Calculated properties

formula	space group	system	theory	result
hexagonal RhAlO3	P63/mmc	temperature: 300	Boltzmann equation in r2SCAN	average lattice thermal conductivity at room temperature from the Boltzmann transport equation with r2SCAN 99.48 W/m·K; smallest eigenvalue of the κ_L tensor at room temperature (r2SCAN-BTE) 39.72 W/m·K; ratio of maximum to minimum directional lattice thermal conductivity at room temperature from the Boltzmann transport equation with the r2SCAN functional 3.26; mean relative spectral width of the phonon modes at room temperature from Boltzmann transport theory at the r²SCAN level 0.35 %; off-diagonal share of the lattice thermal conductivity at room temperature from r2SCAN Boltzmann transport 0.31 %
rhombohedral Ti2ScGe2N6	R-3m	-	PBEsol	calculated band gap 0.00 eV
monoclinic HgCsSbTe3	P21/c	-	r2SCAN	total magnetic moment per atom 0.00 Bohr magnetons per atom
Pb2Lu2O5	P-4m2	-	r2SCAN	modulus of elasticity in shear 28 GPa; Young's modulus 68 GPa
orthorhombic BaRbSb	Pnma	-	r2SCAN	bulk modulus B_0 17 GPa
TaAlC2	R-3m	-	PBEsol	bulk modulus B_0 262 GPa
monoclinic Be9Si3N10	Pm	temperature: 300	Boltzmann equation in r2SCAN+rVV10	direction-averaged lattice thermal conductivity κ_L at room temperature from dispersion-corrected r2SCAN 19.0 W/m·K; smallest eigenvalue of the κ_L tensor at room temperature (r2SCAN-BTE) 14.75 W/m·K; ratio of maximum to minimum directional lattice thermal conductivity at room temperature from the Boltzmann transport equation with the r2SCAN functional 1.70; mean relative spectral width of the phonon modes at room temperature from Boltzmann transport theory at the r²SCAN level 1.30 %; off-diagonal share of the lattice thermal conductivity at room temperature from r2SCAN Boltzmann transport 4.33 %
tetragonal GeP	I4mm	-	r2SCAN	rms electron velocity at the Fermi level 15.06 10⁵ m/s; a-axis plasma frequency 9.78 eV; unscreened plasma frequency along b 9.78 eV; intraband plasma frequency for c-axis polarisation 3.09 eV